Computed values

1. KCaGaNF (space group P4/nmm): DFT-r2SCAN magnetic moment 0.00 μB/atom
2. Si3F10 (space group Pm): DFT-HSE06 magnetic moment 0.00 μB/atom